DFT results

- (011)-oriented Al3VO6 surface (P2/c): r2SCAN+U specific surface energy 1.8 J/m2
- TbLu3Fe4Si8 (Pm): r²SCAN energy relative to competing phases 23 meV per atom, density of states at the Fermi level 0.45 per eV per atom
- Ti2MnFe2Si (Cmcm): r²SCAN K0 148 GPa
- (110)-oriented Cd5Ga6O14 surface (Cmc2_1), slab: large: r²SCAN adsorption energy of OH calculated with this run's functional 1.15 eV
- (100)-oriented Ba4GeTe2 surface (I-42d): r2SCAN+rVV10 specific surface energy 0.6 J/m2
- LiAsN2 (I-42d): r2SCAN+rVV10 net spin moment 0.0 μB/atom
- Tl2WO6 (P2/c): HSE06 calculated smallest valence-to-conduction band separation at the same k-point 2.51 eV, ρ 9.63 g/cc, energy relative to competing phases 41 meV per atom
- Ag3Ga4O8 (R-3m), (11-20) surface: r²SCAN specific surface energy 1.0 J/m2